[DFT-HSE06] NaHgSe [C2/m]: theoretical direct gap Eg,dir = 1.960 eV, hole effective mass (harmonic mean over directions) = 0.463 m₀
[DFT-HSE06] InPd4BiSb2 [Cm], Imm2 order: theoretical electronic band gap = 0.0 eV
[r2SCAN+D3(BJ)] Mo3PtS7Te [Pm], -1.2% uniaxial strain along [100]: E(ε) − E(0) = 1.416 meV atom⁻¹, uniaxial normal stress (compression negative) = -1.868 GPa
[HSE12] Na4P2Zn [R-3m]: theoretical electronic band gap = 1.8 eV
[rigid-ion Morse (force field)] Zr3TiO8 [P-43m], +1.2% biaxial strain in the (001) plane: E(ε) − E(0) = 5.503 meV atom⁻¹, average in-plane stress (tensile positive) = 6.469 GPa
[DFT-HSE06] AcCsTe2 [P6_3/mmc]: theoretical electronic band gap = 2.6 eV
[DFT-r2SCAN] PNi2GaO6 [R3]: hole effective mass (harmonic mean over directions) = 3.155 m₀, Voigt–Reuss–Hill shear modulus = 87.77 GPa, isotropic Young's modulus in the Voigt–Reuss–Hill (VRH) scheme = 231.1 GPa, C11 = 386.4 GPa, C12 = 172.8 GPa
[PET-OMat-S (machine-learned potential)] AgAuIn2Pd2 [P3m1] (remark: without LO-TO splitting): highest-frequency Γ mode without LO–TO splitting = 151 1/cm
[DFT-HSE06] AgPd2Zn [P4/mmm], started as P4/mmm: incompressibility = 130 GPa
[DFT-HSE06] Ag2AsO6P [C2/m]: mean As-site bond distance (CN = 2) = 1.762 Å
[PET-MAD-S 1.6 (machine-learned potential)] Sc2Sn3 [Immm]: lowest Γ-point phonon frequency excluding acoustic modes (imaginary reported as negative) = 38.17 1/cm
[PET-OMat-S (machine-learned potential)] ScRh4Ga3 [Pmmm]: incompressibility = 167 GPa
[DFT-r2SCAN] Au5NiP [P4/mmm]: DOS within ~0.2 eV of EF = 0.576 states/eV per atom, Voigt–Reuss–Hill shear modulus = 22.97 GPa, isotropic Young's modulus in the Voigt–Reuss–Hill (VRH) scheme = 65.17 GPa, C11 = 167.4 GPa, C12 = 120.1 GPa, C13 = 119.3 GPa
[DFT-r2SCAN] MnNb3 [P4/nmm] (remark: not the ground state): atomic volume = 17 Å³ per atom
[DFT-HSE06] Al3Ni3RuTi [Amm2], -0.8% uniaxial strain along [100]: DOS within ~0.2 eV of EF = 0.374 states/eV per atom
[MN12-SX] Cd2MgTe3 [Cm], Imm2 order: theoretical electronic band gap = 2.1 eV
[WC] Sr2Ca2Sb2Se [I4/mmm] (remark: without LO-TO splitting): highest-frequency Γ mode without LO–TO splitting = 361 1/cm
[DFT-r2SCAN] Ga2LaPt [Cmmm], -1.5% biaxial strain in the (010) plane: atomic volume = 21 Å³ per atom
[MS1] D03 AlCu3, +0.5% uniaxial strain along [111]: atomic volume = 12 Å³ per atom
[PET-OMat-S (machine-learned potential)] CoMn5Pt6 [Cmmm]: incompressibility = 147 GPa
[DFT-PBEsol] Rb2SnSe2O8 [R-3m]: conduction-band effective mass = 0.60 m₀
[GLLB-SC] C6H8N2O2 [P2_1/c], at 4.5 GPa: theoretical electronic band gap = 3.2 eV
[DFT-r2SCAN] plutonium(III) oxysulfide [P-3m1], +2.4% uniaxial strain along [0001], other dimensions held (remark: without LO-TO splitting): highest-frequency Γ mode without LO–TO splitting = 393 1/cm
[vdW-DF2] Cl8HfSn2 [C2/m]: hole effective mass (harmonic mean over directions) = 1.425 m₀
[DFT-PBEsol] Ba2CaRuSe6 [I4/m], +1.2% biaxial strain in the (001) plane: DOS within ~0.2 eV of EF = 0.776 states/eV per atom, DOS spin polarization near EF = -25.42 %, maximum site-projected spin moment = 0.415 μB, E(ε) − E(0) = 3.122 meV atom⁻¹, average in-plane stress (tensile positive) = 1.381 GPa
[DFT-PBEsol] Rb3MnO4 [I-42m], at 0.5 GPa: theoretical electronic band gap = 1.2 eV
[DFT-r2SCAN] Mo3Nb2Ta4 [P-3m1]: DOS within ~0.2 eV of EF = 0.882 states/eV per atom
[PET-OMAD-S+D3(BJ) (machine-learned potential)] ordered Sn0.75Si0.25SSe [P2/m], -0.75% biaxial strain in the (100) plane (remark: doubtful: it relaxed to a cell whose proportions differ from the given one's by over 8%): atomic volume = 21 Å³ per atom
[PET-OMat-S (machine-learned potential)] Cd3Hg2MgTe6 [C2]: incompressibility = 34 GPa
[MACE-MPA-0 (machine-learned potential)] Ag2TeS [Cmc21]: Voigt–Reuss–Hill shear modulus = 6.91 GPa, isotropic Young's modulus in the Voigt–Reuss–Hill (VRH) scheme = 19.26 GPa, Hill-averaged Poisson ratio = 0.394, polycrystalline longitudinal sound velocity = 2.561 km/s, shear sound speed (polycrystalline) = 1.070 km/s, Debye characteristic temperature from elastic data = 121.9 K
[DFT-PBEsol] BaGeLi4Si2 [P4/mmm]: atomic volume = 21 Å³ per atom
[DFT (LDA)] AsCdOY [P4/nmm], on the lattice of YZnAsO (remark: doubtful): conduction-band effective mass = 0.18 m₀